| formula | symmetry | case | functional | remark | result |
|---|---|---|---|---|---|
| Ba2CaPbO (barium calcium lead oxide) | P4/mmm, tetragonal | - | DFT (PBEsol) | doubtful: it includes the strain energy of another functional's geometry | ΔH_mix relative to Ba3PbO (Pm-3m) and Ca3PbO (Pm-3m) 64.30 meV per atom |
| Mg2ZnO3 (magnesium zinc oxide) | Immm, orthorhombic | - | r2SCAN+rVV10 | - | formation energy from the elements -2.55 eV/atom |
| marcasite-type ruthenium diantimonide | - | Pb dopant on a Sb site, site fraction 1/16 | DFT (PBE) | doubtful: it includes the strain energy of another functional's geometry | energy of substitution 1.09 eV |
| TaNbC2 | P-6m2 | - | DFT (PBEsol) | - | elastic constant C13 152.4 GPa; elastic constant C33 739.8 GPa; elastic constant C44 65.96 GPa |